Relaxed structures from a DFT study of Ga on Al's site near the interface of Al2O3 on Al0.25Ga0.75N(0001)

They can include metastable forms and reference structures, such as a clean host or a free molecule. Learned potentials proposed many of the starting structures, and made any amorphous part.

A periodic cell (Al70Ga57H4N75O79, charge -1, net moment 1 μB), relaxed in r2SCAN:
285
Lattice="11.4785 0 0 -0.4415 11.47 0 -0.3357 -0.4538 23.5157" pbc="T T T"
N 3.491 0.886 0.007
N 5.574 3.179 0.025
N 8.719 2.399 0.143
N 2.527 4.001 0.117
N 10.947 4.798 0.108
N 7.841 5.497 0.057
N 0.798 10.092 0.053
N 0.354 1.684 0.187
N 4.708 6.292 0.196
N 6.917 8.595 0.179
N 6.533 0.166 0.309
N 1.734 7.083 0.269
N 10.038 7.847 0.321
N 3.947 9.331 0.25
N 9.11 10.924 0.325
Al 5.172 1.46 0.722
Ga 2.178 2.179 0.721
Ga 10.473 3.008 0.745
Ga 7.346 3.721 0.685
Ga 4.319 4.465 0.764
Ga 1.218 5.256 0.803
Ga 9.568 6.002 0.808
Ga 6.537 6.764 0.778
Al 3.484 7.575 0.842
Ga 0.353 8.354 0.848
Ga 2.561 10.625 0.757
Ga 10.955 11.342 0.803
Al 8.28 0.722 0.878
Ga 8.664 9.094 0.899
Al 5.663 9.839 0.858
N 5.168 1.394 2.664
N 2.15 2.168 2.694
N 10.512 2.97 2.697
N 7.393 3.727 2.68
N 4.312 4.49 2.72
N 6.519 6.799 2.73
N 3.394 7.56 2.727
N 5.657 9.894 2.742
N 2.548 10.67 2.716
N 10.945 11.372 2.744
N 8.235 0.684 2.754
N 1.235 5.306 2.752
N 9.607 6.014 2.759
N 0.391 8.307 2.788
N 8.721 9.092 2.813
Al 6.499 0.185 3.337
Al 3.44 0.932 3.333
Ga 5.635 3.194 3.318
Ga 2.544 3.976 3.34
Ga 3.865 9.365 3.346
Ga 0.362 1.699 3.352
Ga 8.732 2.477 3.351
Ga 10.946 4.746 3.378
Ga 7.828 5.502 3.357
Ga 4.748 6.283 3.351
Al 1.679 7.045 3.372
Ga 10.066 7.807 3.381
Ga 6.948 8.579 3.404
Ga 0.805 10.116 3.395
Ga 9.159 10.893 3.391
N 6.521 0.177 5.236
N 3.406 0.895 5.249
N 0.311 1.722 5.31
N 8.784 2.476 5.309
N 5.646 3.212 5.276
N 2.545 3.976 5.292
N 10.927 4.704 5.338
N 7.81 5.544 5.31
N 4.796 6.314 5.308
N 1.665 7.035 5.269
N 10.034 7.838 5.331
N 3.84 9.386 5.296
N 0.827 10.127 5.341
N 9.171 10.837 5.343
N 6.989 8.56 5.354
Ga 8.284 0.68 5.924
Ga 5.177 1.428 5.901
Ga 2.098 2.192 5.941
Al 10.504 2.957 5.946
Ga 7.416 3.732 5.917
Ga 4.32 4.505 5.889
Ga 1.223 5.254 5.948
Ga 9.606 6.024 5.92
Al 6.53 6.805 5.908
Ga 3.428 7.58 5.914
Ga 0.348 8.326 5.936
Al 8.734 9.084 5.928
Ga 5.633 9.867 5.913
Al 2.552 10.632 5.922
Ga 11.388 -0.082 5.959
N 4.273 4.493 7.832
N 6.536 6.804 7.796
N 8.755 9.096 7.823
N 2.574 10.606 7.824
N -0.056 -0.051 7.92
N 8.286 0.706 7.884
N 5.165 1.445 7.853
N 2.06 2.228 7.922
N 10.499 2.902 7.857
N 7.444 3.698 7.872
N 1.256 5.224 7.926
N 9.622 6.011 7.864
N 3.435 7.623 7.868
N 0.351 8.315 7.887
N 5.59 9.874 7.863
Ga 5.633 3.234 8.439
Ga 4.76 6.298 8.412
Ga 6.967 8.614 8.439
Ga 6.505 0.191 8.504
Ga 3.4 0.923 8.507
Al 0.333 1.69 8.539
Al 8.753 2.446 8.463
Al 2.575 3.969 8.479
Ga 10.912 4.718 8.506
Ga 7.845 5.522 8.468
Ga 1.682 7.051 8.508
Ga 10.061 7.792 8.507
Al 3.862 9.376 8.468
Ga 0.813 10.095 8.534
Ga 9.194 10.882 8.495
N 4.771 6.277 10.333
N 8.783 2.463 10.351
N 5.612 3.269 10.38
N 2.66 3.978 10.392
N 7.82 5.533 10.42
N 6.944 8.688 10.376
N 3.868 9.41 10.368
N 9.212 10.877 10.442
N 6.466 0.201 10.472
N 3.376 0.893 10.481
N 0.306 1.683 10.492
N 10.881 4.693 10.482
N 1.697 7.028 10.486
N 10.066 7.759 10.457
N 0.863 10.048 10.505
Ga 7.414 3.713 10.919
Ga 1.24 5.198 10.891
Ga 5.129 1.514 11.035
Al 10.464 2.929 11.045
Al 4.389 4.561 10.981
Ga 6.507 6.858 10.955
Ga 3.498 7.593 10.977
Ga 8.751 9.102 11.002
Al 5.608 9.899 10.985
Ga 8.286 0.68 11.065
Ga 2.087 2.228 11.063
Ga 0.344 8.259 11.146
Al 2.571 10.6 11.097
Ga -0.062 -0.185 11.167
Ga 9.548 6.007 11.178
H 8.323 0.697 12.6
O 4.753 4.766 12.741
O 1.168 4.987 12.727
O 6.591 7.312 12.731
O 5.378 9.875 12.731
O 7.35 3.369 12.76
O 3.87 7.463 12.786
O 9.046 8.945 12.831
O 4.747 2.036 12.863
O 10.416 2.974 12.877
O 2.666 10.783 12.893
O 1.878 2.429 12.993
O 9.001 6.096 13.018
O 0.222 7.866 13.048
O -0.303 10.697 12.969
Al 5.704 3.402 13.624
Al 8.144 7.627 13.557
Al 8.777 2.851 13.747
Al 0.525 3.557 13.671
Al 5.321 8.261 13.696
Al 3.982 6.009 13.808
Al 0.835 6.373 13.782
Al 4.226 10.717 13.821
Al 3.329 2.196 13.99
Al 10.553 9.167 13.956
Ga 1.157 11.153 14.169
O 8.683 1.287 14.633
O -0.363 5.358 14.608
O 2.399 6.17 14.662
O 5.566 0.388 14.821
O 4.14 3.587 14.842
Al 9.335 5.699 14.8
O 6.957 8.543 14.762
O 5.095 6.752 14.928
O 4.252 9.295 14.866
O 3.126 0.753 15.032
O 9.595 7.598 14.996
O 0.403 0.826 15.069
O 6.672 2.92 15.099
O 9.029 3.946 15.063
O 0.7 9.585 15.13
O 9.458 10.187 15.126
Al 10.144 0.438 15.275
Al 7.047 1.096 15.444
O 0.867 3.363 15.41
O 7.524 5.846 15.528
Al 7.988 9.535 15.85
Al 6.501 7.221 16.017
Al 7.497 4.138 16.189
Al -0.113 4.748 16.336
Al 4.514 0.767 16.358
Al 2.353 6.357 16.427
O 7.268 11.01 16.422
Al 0.546 1.938 16.561
Al 4.353 3.884 16.588
Al 4.029 9.034 16.557
O 2.515 8.105 16.739
O 10.298 1.278 16.797
O 9.746 5.694 16.827
Al 0.978 9.096 16.788
O 0.738 6.149 16.896
Al 9.639 7.475 16.914
O 6.153 1.346 17.045
O 7.976 8.163 16.99
O 3.827 2.289 17.141
O 5.931 4.438 17.239
O 5.305 7.947 17.224
O 3.268 5.128 17.298
O 10.794 8.778 17.316
O 3.953 10.667 17.295
O -0.213 3.412 17.552
O 8.483 3.706 17.675
Al 7.161 0.294 17.941
O 1.505 1.325 17.99
Al 9.603 2.39 17.961
O 1.565 9.809 18.362
Al 9.075 5.253 18.564
O 8.477 1.117 18.665
Al 3.277 2.245 18.82
O 9.716 7.121 18.875
Al 5.063 7.585 18.946
Al 10.265 9.207 18.99
Al 1.516 -0.08 19.098
Al 5.888 4.552 19.064
O 5.895 10.71 19.092
O 2.102 3.597 19.202
Al 2.921 5.226 19.244
O 8.67 10.027 19.199
Al 4.079 10.575 19.214
O -0.638 10.922 19.186
Al 0.276 3.366 19.336
O 4.644 5.923 19.31
O 3.739 8.735 19.258
O 1.686 6.567 19.363
O 3.397 0.531 19.463
O 10.556 2.064 19.485
O 4.789 3.194 19.534
O 10.643 4.846 19.492
Al 1.944 8.37 19.528
Al 9.842 0.394 19.564
O 7.526 5.131 19.577
Al -0.184 6.576 19.693
Al 7.101 9.605 19.721
O 6.494 8.011 19.801
O 0.119 8.43 19.953
O 1.58 -0.343 21.013
O 6.708 1.991 21.209
O 0.542 3.529 21.214
O 3.036 5.038 21.171
O 3.979 10.532 21.186
O 9.286 0.525 21.288
O 2.047 8.592 21.344
O 3.393 2.205 21.418
Al 5.221 2.85 21.424
O 5.788 4.679 21.413
Al 3.177 0.378 21.55
O 8.928 3.765 21.464
Al 7.585 5.048 21.517
O 10.814 6.288 21.455
O 7.225 9.678 21.491
O 8.013 6.845 21.6
O 4.815 7.56 21.588
O 10.009 9.197 21.604
Al 0.469 9.52 21.626
Al 10.586 4.465 21.713
Al 8.326 2.036 21.766
Al 2.231 3.556 21.756
Al 4.461 5.813 21.847
Al 6.618 7.992 21.755
Al 3.667 8.925 21.905
Al 9.623 7.459 22.012
Al 8.738 10.395 22.026
H 0.013 1.207 22.681
H 6.226 -0.306 22.799
H 1.363 6.65 22.764

A periodic cell (Al70Ga57H4N75O79), relaxed in r2SCAN:
285
Lattice="11.4785 0 0 -0.4415 11.47 0 -0.3357 -0.4538 23.5157" pbc="T T T"
N 3.49 0.889 0.015
N 5.576 3.181 0.039
N 2.528 4.002 0.122
N 10.947 4.798 0.113
N 7.842 5.498 0.067
N 0.799 10.094 0.061
N 0.354 1.685 0.196
N 8.721 2.401 0.151
N 4.709 6.293 0.204
N 6.918 8.596 0.186
N 6.534 0.167 0.315
N 1.733 7.084 0.277
N 10.038 7.847 0.327
N 3.946 9.332 0.255
N 9.111 10.924 0.33
Al 5.173 1.461 0.726
Ga 2.18 2.182 0.722
Ga 10.473 3.009 0.748
Ga 7.347 3.722 0.687
Ga 4.321 4.467 0.767
Ga 1.218 5.257 0.803
Ga 9.569 6.002 0.809
Ga 6.537 6.766 0.78
Al 3.484 7.576 0.845
Ga 2.563 10.627 0.759
Ga 10.954 11.342 0.805
Al 8.281 0.723 0.88
Ga 0.353 8.355 0.85
Ga 8.664 9.095 0.9
Al 5.663 9.839 0.86
N 5.168 1.395 2.671
N 2.15 2.17 2.698
N 10.513 2.972 2.702
N 7.395 3.728 2.686
N 4.313 4.492 2.726
N 6.52 6.8 2.735
N 3.394 7.561 2.732
N 5.658 9.895 2.746
N 2.549 10.671 2.72
N 10.946 11.373 2.748
N 8.237 0.685 2.759
N 1.236 5.306 2.756
N 9.609 6.015 2.763
N 0.391 8.308 2.792
N 8.722 9.093 2.816
Al 6.5 0.186 3.338
Al 3.44 0.934 3.334
Ga 5.636 3.195 3.318
Ga 2.545 3.977 3.341
Ga 3.866 9.366 3.345
Ga 0.362 1.7 3.352
Ga 8.732 2.477 3.352
Ga 10.947 4.748 3.378
Ga 7.829 5.503 3.356
Ga 4.749 6.285 3.35
Al 1.68 7.046 3.373
Ga 10.067 7.808 3.38
Ga 6.949 8.581 3.404
Ga 0.806 10.117 3.394
Ga 9.16 10.894 3.39
N 6.521 0.18 5.239
N 3.405 0.897 5.252
N 0.312 1.723 5.311
N 8.784 2.477 5.311
N 5.645 3.215 5.277
N 2.543 3.977 5.294
N 10.928 4.706 5.339
N 7.811 5.545 5.31
N 4.795 6.315 5.308
N 1.665 7.036 5.271
N 10.035 7.839 5.331
N 3.84 9.388 5.297
N 0.826 10.128 5.341
N 9.172 10.839 5.343
N 6.989 8.562 5.354
Ga 8.285 0.681 5.922
Ga 5.176 1.43 5.899
Ga 2.098 2.192 5.941
Al 10.505 2.958 5.946
Ga 7.416 3.734 5.915
Ga 4.32 4.507 5.887
Ga 1.223 5.255 5.948
Ga 9.607 6.026 5.918
Al 6.531 6.806 5.907
Ga 3.429 7.581 5.912
Ga 0.347 8.327 5.934
Al 8.735 9.086 5.926
Ga 5.634 9.869 5.912
Al 2.552 10.633 5.922
Ga 11.389 -0.081 5.958
N 5.165 1.446 7.85
N 4.274 4.495 7.829
N 6.537 6.806 7.794
N 8.756 9.096 7.822
N 2.573 10.608 7.823
N -0.055 -0.051 7.917
N 8.288 0.707 7.882
N 2.061 2.229 7.92
N 10.502 2.905 7.857
N 7.444 3.699 7.869
N 1.255 5.226 7.924
N 9.622 6.012 7.861
N 3.436 7.623 7.864
N 0.351 8.316 7.883
N 5.59 9.875 7.86
Ga 5.633 3.236 8.437
Ga 4.761 6.299 8.409
Ga 6.967 8.616 8.437
Ga 6.506 0.192 8.501
Ga 3.4 0.925 8.505
Al 0.334 1.69 8.539
Al 8.753 2.448 8.462
Al 2.576 3.97 8.476
Ga 10.911 4.72 8.504
Ga 7.845 5.523 8.466
Ga 1.683 7.053 8.504
Ga 10.061 7.794 8.504
Al 3.863 9.377 8.466
Ga 0.813 10.095 8.531
Ga 9.195 10.882 8.494
N 8.783 2.465 10.348
N 4.771 6.279 10.329
N 5.611 3.271 10.374
N 2.658 3.981 10.387
N 7.819 5.535 10.415
N 6.944 8.69 10.372
N 3.867 9.411 10.363
N 9.211 10.879 10.438
N 6.464 0.204 10.465
N 3.375 0.896 10.476
N 0.307 1.682 10.49
N 10.881 4.697 10.477
N 1.698 7.031 10.478
N 10.066 7.76 10.451
N 0.861 10.048 10.498
Ga 7.413 3.715 10.917
Ga 1.24 5.202 10.889
Ga 5.13 1.517 11.03
Al 10.464 2.931 11.045
Al 4.389 4.562 10.98
Ga 6.507 6.859 10.955
Ga 3.5 7.596 10.974
Ga 8.75 9.104 11.002
Al 5.607 9.901 10.985
Ga 8.284 0.682 11.065
Ga 2.088 2.231 11.064
Ga 0.344 8.26 11.142
Al 2.57 10.601 11.092
Ga -0.064 -0.186 11.166
Ga 9.546 6.01 11.174
H 8.319 0.688 12.599
O 4.752 4.766 12.738
O 1.172 4.992 12.721
O 6.594 7.317 12.727
O 5.372 9.884 12.728
O 7.35 3.368 12.753
O 3.872 7.467 12.78
O 9.051 8.944 12.825
O 4.747 2.035 12.853
O 10.416 2.979 12.872
O 2.661 10.782 12.885
O 1.879 2.433 12.987
O 9.008 6.098 13.008
O 0.227 7.865 13.035
O -0.3 10.699 12.962
Al 5.705 3.4 13.623
Al 8.148 7.628 13.557
Al 8.776 2.853 13.748
Al 0.522 3.567 13.673
Al 5.324 8.27 13.696
Al 3.987 6.015 13.804
Al 0.84 6.376 13.781
Al 4.22 10.726 13.824
Al 3.33 2.193 13.986
Al 10.555 9.166 13.956
Ga 1.158 11.149 14.17
O 8.689 1.286 14.626
O -0.357 5.353 14.599
O 2.405 6.171 14.657
O 5.572 0.393 14.818
O 4.146 3.579 14.837
Al 9.341 5.7 14.796
O 6.961 8.548 14.758
O 5.099 6.759 14.923
O 4.252 9.3 14.864
O 3.136 0.74 15.017
O 9.603 7.597 14.988
O 0.41 0.821 15.073
O 6.682 2.921 15.092
O 9.035 3.948 15.06
O 0.701 9.577 15.123
O 9.461 10.188 15.121
Al 10.148 0.439 15.277
Al 7.054 1.097 15.443
O 0.87 3.362 15.408
O 7.529 5.85 15.517
Al 7.991 9.54 15.848
Al 6.506 7.224 16.015
Al 7.502 4.142 16.184
Al -0.109 4.75 16.335
Al 4.523 0.768 16.357
Al 2.358 6.359 16.423
O 7.276 11.015 16.423
Al 0.549 1.94 16.563
Al 4.354 3.883 16.585
Al 4.034 9.037 16.556
O 2.521 8.107 16.737
O 10.301 1.284 16.796
O 9.75 5.694 16.822
Al 0.98 9.093 16.785
O 0.74 6.159 16.881
Al 9.643 7.475 16.912
O 6.159 1.35 17.043
O 7.981 8.163 16.984
O 3.828 2.287 17.135
O 5.934 4.441 17.232
O 5.309 7.949 17.223
O 3.268 5.127 17.296
O 10.796 8.781 17.314
O 3.957 10.669 17.296
O -0.207 3.418 17.554
O 8.486 3.71 17.673
Al 7.164 0.298 17.943
O 1.512 1.329 17.992
Al 9.605 2.393 17.963
O 1.565 9.809 18.363
Al 9.077 5.255 18.564
O 8.481 1.119 18.669
Al 3.272 2.243 18.812
O 9.719 7.118 18.874
Al 5.065 7.586 18.945
Al 10.269 9.212 18.987
Al 1.519 -0.079 19.099
Al 5.889 4.552 19.055
O 5.897 10.713 19.095
O 2.105 3.597 19.21
Al 2.922 5.228 19.246
O 8.674 10.027 19.21
Al 4.082 10.576 19.216
O -0.635 10.926 19.187
Al 0.278 3.368 19.339
O 4.646 5.924 19.311
O 3.741 8.737 19.265
O 1.684 6.568 19.362
O 3.398 0.532 19.469
O 10.558 2.067 19.488
O 4.79 3.195 19.532
O 10.642 4.846 19.502
Al 1.944 8.371 19.53
Al 9.845 0.397 19.569
O 7.526 5.129 19.579
Al -0.184 6.578 19.698
Al 7.102 9.608 19.726
O 6.493 8.013 19.806
O 0.117 8.433 19.957
O 1.58 -0.341 21.02
O 6.706 1.99 21.221
O 0.543 3.527 21.221
O 3.036 5.043 21.176
O 3.981 10.534 21.193
O 9.29 0.528 21.296
O 2.045 8.591 21.349
O 3.399 2.207 21.428
Al 5.221 2.853 21.418
O 5.787 4.679 21.424
O 8.927 3.767 21.471
Al 7.584 5.048 21.515
O 10.815 6.291 21.462
O 7.225 9.679 21.498
Al 3.178 0.38 21.55
O 8.013 6.845 21.606
O 4.817 7.56 21.598
O 10.012 9.198 21.617
Al 0.469 9.521 21.628
Al 10.586 4.466 21.711
Al 8.326 2.038 21.769
Al 2.234 3.558 21.756
Al 6.618 7.993 21.756
Al 4.462 5.814 21.851
Al 3.667 8.926 21.906
Al 9.623 7.46 22.016
Al 8.739 10.396 22.028
H 0.013 1.209 22.69
H 6.226 -0.304 22.805
H 1.362 6.651 22.771

A periodic cell (Al70Ga57H4N75O79), relaxed in r2SCAN:
285
Lattice="11.4785 0 0 -0.4415 11.47 0 -0.3357 -0.4538 23.5157" pbc="T T T"
N 3.486 0.886 0.014
N 5.576 3.175 0.031
N 2.523 3.999 0.091
N 10.95 4.784 0.143
N 7.844 5.49 0.065
N 0.801 10.088 0.067
N 0.353 1.68 0.198
N 8.721 2.4 0.157
N 4.709 6.289 0.213
N 6.919 8.595 0.188
N 6.532 0.162 0.315
N 1.732 7.077 0.277
N 10.04 7.84 0.323
N 3.945 9.325 0.253
N 9.114 10.931 0.319
Al 5.17 1.455 0.726
Ga 2.179 2.182 0.716
Ga 7.342 3.717 0.696
Ga 10.473 2.993 0.771
Ga 4.314 4.458 0.759
Ga 1.23 5.249 0.812
Ga 9.566 6 0.821
Ga 6.539 6.763 0.785
Ga 2.565 10.622 0.763
Ga 10.955 11.336 0.811
Al 8.278 0.716 0.882
Al 3.482 7.572 0.851
Ga 0.352 8.349 0.855
Ga 8.666 9.098 0.896
Al 5.66 9.834 0.863
N 5.165 1.385 2.668
N 2.146 2.163 2.692
N 10.508 2.96 2.714
N 7.391 3.719 2.687
N 4.307 4.481 2.718
N 6.518 6.79 2.736
N 3.391 7.552 2.734
N 5.654 9.884 2.747
N 2.546 10.66 2.721
N 8.233 0.675 2.758
N 1.235 5.295 2.759
N 9.604 6.006 2.768
N 0.387 8.296 2.792
N 8.719 9.085 2.811
N 10.942 11.363 2.75
Al 6.496 0.175 3.341
Al 3.436 0.924 3.333
Ga 5.63 3.185 3.32
Ga 2.543 3.965 3.346
Ga 0.361 1.688 3.358
Ga 8.725 2.466 3.361
Ga 10.944 4.739 3.385
Ga 7.824 5.493 3.366
Ga 4.746 6.273 3.352
Al 1.677 7.036 3.378
Ga 10.062 7.8 3.387
Ga 6.946 8.572 3.408
Ga 3.864 9.356 3.351
Ga 0.802 10.105 3.397
Ga 9.156 10.884 3.397
N 6.516 0.165 5.238
N 3.398 0.882 5.247
N 0.305 1.707 5.312
N 8.775 2.463 5.315
N 5.64 3.201 5.274
N 2.538 3.962 5.295
N 10.92 4.692 5.341
N 7.804 5.529 5.316
N 4.791 6.3 5.307
N 1.658 7.021 5.272
N 10.027 7.824 5.335
N 3.835 9.372 5.298
N 0.819 10.11 5.34
N 9.163 10.824 5.346
N 6.983 8.547 5.356
Ga 8.277 0.666 5.932
Ga 5.171 1.415 5.898
Ga 2.092 2.175 5.944
Al 10.496 2.943 5.949
Ga 7.407 3.719 5.926
Ga 4.316 4.491 5.891
Ga 9.598 6.011 5.928
Al 6.524 6.791 5.915
Ga 3.423 7.565 5.916
Ga 0.341 8.31 5.94
Al 8.727 9.071 5.936
Ga 5.629 9.855 5.919
Al 2.545 10.616 5.921
Ga 11.381 -0.1 5.96
Ga 1.216 5.24 5.951
N 5.158 1.427 7.84
N 4.267 4.476 7.828
N 6.529 6.789 7.803
N 8.745 9.077 7.829
N 2.562 10.582 7.816
N -0.067 -0.077 7.914
N 8.28 0.69 7.888
N 2.052 2.206 7.917
N 10.489 2.886 7.856
N 7.433 3.681 7.879
N 1.244 5.207 7.922
N 9.61 5.992 7.87
N 3.428 7.602 7.865
N 0.341 8.293 7.886
N 5.583 9.86 7.865
Ga 5.62 3.21 8.448
Ga 4.753 6.279 8.416
Ga 6.494 0.182 8.513
Ga 3.399 0.898 8.499
Al 0.32 1.664 8.534
Al 8.744 2.43 8.476
Al 2.567 3.951 8.471
Ga 10.901 4.697 8.508
Ga 7.832 5.503 8.483
Ga 1.675 7.032 8.51
Ga 10.05 7.774 8.512
Ga 6.955 8.6 8.452
Al 3.854 9.357 8.466
Ga 0.803 10.073 8.534
Ga 9.184 10.863 8.505
N 4.76 6.257 10.334
N 8.773 2.447 10.361
N 5.592 3.242 10.38
N 2.647 3.96 10.372
N 7.805 5.513 10.438
N 6.926 8.675 10.388
N 3.857 9.389 10.358
N 9.198 10.854 10.447
N 6.451 0.201 10.469
N 3.371 0.851 10.452
N 0.286 1.647 10.469
N 10.872 4.668 10.48
N 1.691 7.003 10.484
N 10.051 7.736 10.458
N 0.845 10.013 10.498
Ga 7.388 3.684 10.935
Ga 1.234 5.171 10.889
Ga 2.09 2.184 11.015
Al 4.374 4.534 10.978
Ga 6.489 6.843 10.971
Ga 3.493 7.581 10.973
Ga 8.736 9.082 11.016
Al 5.588 9.904 10.989
Ga 8.27 0.662 11.077
Ga 5.095 1.498 11.089
Al 10.461 2.899 11.054
Al 2.553 10.571 11.092
Ga -0.071 -0.216 11.171
Ga 9.543 5.982 11.174
Ga 0.331 8.224 11.152
H 8.329 0.657 12.611
O 4.75 4.743 12.729
O 1.125 4.958 12.722
O 6.575 7.306 12.749
O 5.338 9.946 12.727
O 7.307 3.31 12.761
O 3.89 7.479 12.778
O 9.04 8.905 12.839
O 4.658 1.969 12.893
O 1.836 2.363 12.853
O 10.415 2.954 12.897
O 2.616 10.716 12.882
O 9.044 6.071 13.034
O 0.197 7.779 13.036
O -0.313 10.638 12.965
Al 5.619 3.309 13.632
Al 0.573 3.492 13.646
Al 8.132 7.596 13.569
Al 8.753 2.849 13.747
Al 5.3 8.342 13.688
Al 4.039 6.015 13.78
Al 0.847 6.32 13.803
Al 4.173 10.851 13.834
Al 10.546 9.121 13.971
Al 3.004 2.306 14.219
Ga 1.163 11.022 14.176
O 8.699 1.292 14.644
O 2.44 6.145 14.616
O -0.256 5.194 14.735
O 6.952 8.569 14.748
O 4.151 3.611 14.848
Al 9.371 5.68 14.803
O 5.622 0.408 14.859
O 4.271 9.38 14.855
O 3.189 0.661 15.009
O 8.977 3.972 15.043
O 5.071 6.788 14.959
O 9.62 7.572 15.002
O 0.459 0.696 15.129
O 6.659 2.929 15.106
O 0.668 9.432 15.109
O 9.447 10.201 15.124
O 1.468 3.036 15.159
Al 10.181 0.455 15.284
Al 7.074 1.133 15.467
O 7.54 5.899 15.554
Al 7.961 9.588 15.824
Al 6.491 7.265 16.016
Al 7.46 4.176 16.157
Al 2.486 6.47 16.345
Al 4.558 0.794 16.356
O 7.281 11.048 16.449
Al 0.706 1.986 16.494
Al -0.092 5.124 16.531
Al 4.105 9.13 16.547
Al 4.326 3.916 16.584
O 10.37 1.513 16.688
O 0.767 6.645 16.693
O 2.663 8.166 16.72
Al 0.945 8.831 16.755
O 9.764 5.783 16.855
Al 9.574 7.561 16.924
O 7.942 8.231 16.983
O 6.181 1.399 17.08
O 3.832 2.307 17.13
O 5.908 4.471 17.236
O 5.339 8.007 17.24
O 3.189 5.155 17.279
O 10.722 8.839 17.331
O 4.015 10.72 17.341
O 0.185 3.613 17.361
O 8.504 3.781 17.641
Al 9.508 2.394 17.904
Al 7.143 0.3 17.959
O 1.551 1.353 18.002
O 1.531 9.736 18.326
O 8.498 1.116 18.634
Al 9.055 5.304 18.589
Al 3.288 2.234 18.816
O 9.665 7.143 18.909
Al 5.068 7.609 18.947
Al 1.559 -0.11 19.045
Al 10.286 9.277 18.999
Al 5.879 4.559 19.062
O 5.922 10.726 19.137
Al 0.332 3.426 19.231
Al 2.917 5.262 19.249
O 8.697 10.074 19.249
Al 4.111 10.582 19.248
O -0.614 10.988 19.169
O 10.567 2.167 19.329
O 2.162 3.608 19.257
O 10.703 4.898 19.328
O 4.638 5.938 19.281
O 1.646 6.576 19.315
O 3.747 8.75 19.302
O 3.405 0.516 19.471
O 4.815 3.181 19.536
Al 1.941 8.381 19.529
Al 9.882 0.461 19.557
O 7.519 5.127 19.589
Al -0.22 6.609 19.715
Al 7.129 9.609 19.734
O 6.501 8.022 19.813
O 0.101 8.442 19.974
O 1.593 -0.368 21.005
O 6.726 2.002 21.216
O 0.525 3.55 21.169
O 3.027 5.081 21.175
O 3.988 10.538 21.213
O 9.339 0.576 21.282
O 3.401 2.205 21.419
Al 5.228 2.849 21.42
O 5.78 4.685 21.421
O 10.771 6.247 21.444
O 2.043 8.567 21.352
O 8.948 3.774 21.457
Al 7.581 5.051 21.527
O 7.243 9.688 21.505
Al 3.173 0.376 21.553
O 8.003 6.845 21.611
O 4.823 7.558 21.6
O 10.017 9.201 21.628
Al 0.477 9.515 21.642
Al 2.228 3.566 21.708
Al 8.335 2.053 21.786
Al 10.597 4.44 21.776
Al 6.619 8.003 21.763
Al 4.461 5.819 21.868
Al 3.666 8.919 21.903
Al 9.613 7.46 22.015
Al 8.758 10.421 22.012
H 0.003 1.203 22.692
H 6.223 -0.315 22.805
H 1.373 6.644 22.771
